Computed values

- orthorhombic PbSn2S2Se (Cmc21, no. 36), (110)-oriented surface, 17.0 Å film: LAK (remark: doubtful: the cells may differ in a second way, such as a distortion that only some of them made, so their differences needn't come from the stated change) electron affinity 3.20 eV
- titanium nitride, Sb replacing Ti, 1 in 27: MN15-L electronic density of states near the Fermi level (within about 0.4 eV) 0.357 states/eV per atom
- pilsenite (Bi4Te3) (R-3m), Ag substituting for Bi (6-fold site), 1 in 16: r2SCAN0 (remark: doubtful) calculated E_gap (HOMO-LUMO) 0.000 eV
- PdCu4 (C2/m), (010) surface, 5.5 Å film: r²SCAN average distance from each atom to its closest neighbor 2.512 Å, film thickness measured between the outermost atomic centers 3.796 Å, min. internuclear distance 2.489 Å
- ZrNiCuAl (P-3m1): PBEsol+DMFT highest long-lived on-site d-electron moment in the paramagnetic (PM) phase 0.059 Bohr magnetons, largest instantaneous d-shell moment m_inst 1.022 Bohr magnetons
- Ge7S2Se2Te3 (Cm), neutral Se vacancy (site 1 of 2), 56-atom cell, from the pure elements: HSE (remark: doubtful: it includes the strain energy of another functional's geometry) E_f 2.17 eV
- chalcopyrite silver gallium sulfide (I-42d, no. 122), vanadium replacing Ag, 1 in 8: PBEsol+DMFT highest long-lived on-site d-electron moment in the paramagnetic (PM) phase 3.748 Bohr magnetons, largest instantaneous d-shell moment m_inst 3.821 Bohr magnetons
- Sr3NBi (Pm-3m), As substituting for N, 1 in 7: PBEsol+D3(BJ) (remark: doubtful: it includes the strain energy of another functional's geometry) substitutional energy 1.18 eV
- rhombohedral sodium metathioborate (R-3c, no. 167), Pb replacing Na, 8.33% Pb: HSE calculated largest energy gap near the Fermi level 2.901 eV, net spin magnetisation per cell 1 Bohr magnetons, largest single-site spin moment (m_max) 0.080 Bohr magnetons
- cubic LiBa2PtO6 (Fm-3m, no. 225), Cu replacing Pt, 1 in 4: GGA-PBEsol substitutional energy 3.15 eV
- half-Heusler LiZnAs (F-43m), (110) surface, 16.6 Å film: GGA-PBEsol surface energy 0.59 J/m^2
- monoclinic Pb2HgO2Cl2 (C2/m, no. 12), freestanding sheet, 2 layers: HSE03 calculated energy band gap 3.31 eV
- tetragonal In2TeS4 (I4/m, no. 87), (100)-oriented surface, 7.3 Å film: HSE electron affinity 3.84 eV
- monoclinic Ga2Al4P3As3 (Cm, no. 8), N replacing P (site 3 of 3), 1 in 6: DD-r2SCANH calculated largest energy gap near the Fermi level 1.125 eV, calculated E_gap (HOMO-LUMO) 1.125 eV
- trigonal Ti5V3Al2N6 (P3m1, no. 156), Bi replacing Ti (site 2 of 5), 5% Bi: r2SCAN+D3(BJ)-ATM electronic density of states near the Fermi level (within about 0.4 eV) 0.510 states/eV per atom
- orthorhombic CsAlH2 (Cmcm, no. 63), (100)-oriented surface, 5.9 Å film: vdW-DF3-opt2 electron affinity 1.79 eV